DFT results

Y4Pd12P [Im-3m], (111) surface | r2SCAN meta-GGA (remark: on (111), C next to Pd and Y, H to Pd) | barrier to splitting adsorbed CH4 in r2SCAN 1.09 eV | barrier to splitting gaseous CH4 in r2SCAN 0.827 eV | transition-state energy for splitting CH4 in r2SCAN 0.83 eV
LaMgRh [Pnma, #62], (101) slab | r2SCAN meta-GGA (remark: on (101), C next to La, H to La and Rh) | barrier to splitting adsorbed CH4 in r2SCAN 0.88 eV | barrier to splitting gaseous CH4 in r2SCAN 0.664 eV | energy of CH4's fragments side by side in r2SCAN -0.34 eV | transition-state energy for splitting CH4 in r2SCAN 0.66 eV
GeScV [I4/mmm, #139], (001) slab | r2SCAN meta-GGA (remark: on (001), C next to Sc, H to Ge and Sc) | barrier to splitting adsorbed CH4 in r2SCAN 1.44 eV | barrier to splitting gaseous CH4 in r2SCAN 1.3 eV | transition-state energy for splitting CH4 in r2SCAN 1.30 eV
Ge3NiPr [Cmmm, #65], (131) slab | r2SCAN meta-GGA (remark: on (131), C next to Ni and Pr, H to Ni) | barrier to splitting adsorbed CH4 in r2SCAN 1.20 eV | barrier to splitting gaseous CH4 in r2SCAN 0.987 eV | transition-state energy for splitting CH4 in r2SCAN 0.99 eV
B2LaRu2 [Fddd, #70], (111) slab | r2SCAN meta-GGA (remark: on (111), next to Ru) | barrier to splitting adsorbed CH4 in r2SCAN 0.59 eV | barrier to splitting gaseous CH4 in r2SCAN 0.391 eV | transition-state energy for splitting CH4 in r2SCAN 0.39 eV
Ag2SSnTe3Zn [Cm, #8], (001) slab | r2SCAN meta-GGA (remark: on the second side of (001), next to Ag) | barrier to splitting adsorbed CH4 in r2SCAN 2.11 eV | barrier to splitting gaseous CH4 in r2SCAN 2.039 eV | energy of CH4's fragments side by side in r2SCAN 2.04 eV | transition-state energy for splitting CH4 in r2SCAN 2.04 eV
CdGa4Sb4Se [R3m, #160], (11-20) slab | r2SCAN meta-GGA (remark: on (11−20), C next to Ga, H to Ga and Sb) | barrier to splitting adsorbed CH4 in r2SCAN 1.93 eV | barrier to splitting gaseous CH4 in r2SCAN 1.833 eV | energy of CH4's fragments side by side in r2SCAN 0.81 eV | transition-state energy for splitting CH4 in r2SCAN 1.83 eV
CuAu-I ordered InGaAs2 [P-4m2], (112) surface | r2SCAN meta-GGA (remark: on (112), C next to Ga, H to As) | barrier to splitting adsorbed CH4 in r2SCAN 1.83 eV | barrier to splitting gaseous CH4 in r2SCAN 1.731 eV | energy of CH4's fragments side by side in r2SCAN 0.34 eV | transition-state energy for splitting CH4 in r2SCAN 1.73 eV
CuAl2-type NiTa2, (211) slab | r2SCAN meta-GGA (remark: on (211), next to Ta) | barrier to splitting adsorbed CH4 in r2SCAN 0.59 eV | barrier to splitting gaseous CH4 in r2SCAN 0.315 eV | energy of CH4's fragments side by side in r2SCAN -0.75 eV | transition-state energy for splitting CH4 in r2SCAN 0.31 eV
β′-Mg9Si5, (11-23) slab | r2SCAN meta-GGA (remark: on (11−23), C next to Mg, H to Mg and Si) | barrier to splitting adsorbed CH4 in r2SCAN 1.12 eV | barrier to splitting gaseous CH4 in r2SCAN 1.047 eV | transition-state energy for splitting CH4 in r2SCAN 1.05 eV
SrCuP [P63/mmc], (10-12) surface | r2SCAN meta-GGA (remark: on (10−12), C next to Sr, H to P and Sr) | barrier to splitting adsorbed CH4 in r2SCAN 1.31 eV | barrier to splitting gaseous CH4 in r2SCAN 1.147 eV | transition-state energy for splitting CH4 in r2SCAN 1.15 eV
CuGa3Nd3 [C2/m, #12], (20-1) slab | r2SCAN meta-GGA (remark: on (20−1), C next to Nd, H to Ga and Nd) | barrier to splitting adsorbed CH4 in r2SCAN 1.03 eV | barrier to splitting gaseous CH4 in r2SCAN 0.847 eV | energy of CH4's fragments side by side in r2SCAN 0.11 eV | transition-state energy for splitting CH4 in r2SCAN 0.85 eV
Cu3La3Pd [Imm2, #44], (001) slab | r2SCAN meta-GGA (remark: on the second side of (001), C next to La, H to Cu and La) | barrier to splitting adsorbed CH4 in r2SCAN 0.88 eV | barrier to splitting gaseous CH4 in r2SCAN 0.74 eV | energy of CH4's fragments side by side in r2SCAN -0.44 eV | transition-state energy for splitting CH4 in r2SCAN 0.74 eV
InNaTe2 [I4/mcm, #140], (100) slab | r2SCAN meta-GGA (remark: on (100), C next to In, H to Te) | barrier to splitting adsorbed CH4 in r2SCAN 2.49 eV | barrier to splitting gaseous CH4 in r2SCAN 2.405 eV | energy of CH4's fragments side by side in r2SCAN 1.76 eV | transition-state energy for splitting CH4 in r2SCAN 2.41 eV
Ag3Ga2InSe6 [I-4, #82], (110) slab | r2SCAN meta-GGA (remark: on the Ag3In2GaSe6 side of (110), C next to Ga, H to Ga and Se) | barrier to splitting adsorbed CH4 in r2SCAN 1.86 eV | barrier to splitting gaseous CH4 in r2SCAN 1.736 eV | transition-state energy for splitting CH4 in r2SCAN 1.74 eV
Ga4Pd7Sm3 [C2/m, #12], (112) slab | r2SCAN meta-GGA (remark: on (112), next to Pd and Sm) | barrier to splitting adsorbed CH4 in r2SCAN 1.38 eV | barrier to splitting gaseous CH4 in r2SCAN 1.093 eV | transition-state energy for splitting CH4 in r2SCAN 1.09 eV